Q: What does DFT (PBEsol) give for ZrGeO4 (C2/m)?
A: The mean electron mass is 0.58 electron masses.

Q: What does rev-vdW-DF2 give for SbAs3Se6 (P2_1/m, #11) (ε_[100] = +1.6%, uniaxial)?
A: The mean electron mass is 0.19 electron masses.

Q: What does HISS give for CAsF5N2OSe2 (P2_1/c, #14)?
A: The mean electron mass is 5.06 electron masses.

Q: What does r2SCAN+D3(BJ) give for SbCl5 (P2_1/c, #14) (pressure: 1 GPa)?
A: The mean electron mass is 0.99 electron masses.